Task: estimate the rev-vdW-DF2 result for an ultrathin sheet of Sn₂Pt₂S₄Te₃Se (remark: doubtful: it includes the strain energy of another functional's geometry).
Answer: energy of mixing from SnPtS2Se2 and SnPtS2Te2 as such sheets 2.449 meV/atom

Task: estimate the rev-vdW-DF2 result for a sheet of HfSn2S5Se (space group Cm) (2 layers) (remark: doubtful).
Answer: electron affinity 5.81 eV

Task: estimate the LDA+U result for monoclinic zinc vanadium fluoride (ZnVF₅) (space group C2/c).
Answer: largest spin moment on one atom 1.858 μB

Task: estimate the PET-OMat-S (machine-learned potential) result for FePt2Ni (space group Pmmm) (remark: without LO-TO splitting).
Answer: highest zone-center phonon 243 cm-1